- NpAg2Rb2Se4 (C2/m): r2SCAN+rVV10 heat of formation -1.18 eV/atom